[r²SCAN+rVV10] MoHfO5 (Pbcn, #60): net magnetization = 0.00 μB per atom
[DFT (r2SCAN)] AlMgON (P4/mmm, #123): E_f = -2.11 eV atom⁻¹
[DFT (r2SCAN)] LaSn3Si3 (P-3): E_f = -0.24 eV atom⁻¹
[DFT (r2SCAN)] LiAlCr4S8 (F-43m), (110) surface: E_surf = 0.86 J/m^2
[r²SCAN+U] Zn7FeGaO10 (R3m): modulus of rigidity (G) = 45 GPa, E-modulus = 123 GPa
[r²SCAN+rVV10] Bi2ZrSnS6 (P21/m): E_f = -0.86 eV atom⁻¹
[DFT (r2SCAN)] BeRbSb (Pnma, #62): mass density = 3.77 g/cm³, decomposition energy ΔEd (compound minus competing phases) = 27 meV/atom, cohesive energy = 2.72 eV atom⁻¹
[r²SCAN+rVV10] V2MgSe3 (P63/mcm, #193): mean atomic volume = 18.9 Å³/atom
[DFT (r2SCAN)] Ti2Zn3Sn (P-62m): maximum local magnetic moment = 0.77 μ_B, net magnetization = 0.23 T, magnitude of the spin polarisation of the Fermi-level density of states = 62 %, FM stabilisation energy against the most favourable competing order = 44 meV per magnetic atom
[DFT (r2SCAN)] L12 GaFe3(221) slab (Pm-3m, #221): E_surf = 2.20 J/m^2
[spin-polarised G₀W₀@HSE06] vanadium ferrite (Imma, #74), start: HSE06: separation between the conduction band edge and the lowest unoccupied d level in G₀W₀ starting from HSE06 = 0.00 eV
[spin-polarised G₀W₀@r²SCAN] rhombohedral CuLaO3, start: r²SCAN: lowest empty d level relative to the conduction band minimum (G0W0 on top of r²SCAN) = 0.00 eV
[r²SCAN+U+rVV10] ordered MnSn0.5Si0.5O3 (Pna21, #33): mass density = 4.93 g/cm³, decomposition energy ΔEd (compound minus competing phases) = 74 meV/atom
[DFT (r2SCAN)] Ta2NdRbO6 (Cm, #8): mean atomic volume = 14.8 Å³/atom
[r²SCAN+U] cobalt ludwigite (Co3O5B): net magnetization = 0.33 μB per atom
[DFT (r2SCAN)] FeSrF5 (C2/c, #15): bulk modulus B0 = 68 GPa
[DFT (r2SCAN)] Na2W4O13 (P-1): mean atomic volume = 14.5 Å³/atom
[PBEsol+DMFT at 600 K with a fixed double counting] Al8NiCu7S16 (P-4m2, #115), double counting: fixed, bands: pbesol, kelvin: 600: DMFT magnetic-ion character of the band-edge states (lesser of the two edge values, 0 if there is no gap or a broad band defines it) = 2 %
[DFT (r2SCAN)] ZnLu2O4 (Pnma, #62): net magnetization = 0.00 μB per atom
[r²SCAN+rVV10] NbAsO4 (P21/c), no spin: mass density = 4.57 g/cm³, cohesive energy = 5.77 eV atom⁻¹
[hybrid DFT (HSE06)] RuFeNiMgO6 (R3, #146): calculated minimum direct energy gap = 2.31 eV
[DFT (r2SCAN)] GaSi3N5 (Pna21): mean atomic volume = 10.9 Å³/atom
[DFT (r2SCAN)] Ni6Zn2Li8O15(112) slab (I4/mmm, #139): E_surf = 1.48 J/m^2
[DFT (r2SCAN)] Rb2PtHg (P-3m1): net magnetization = 0.00 μB per atom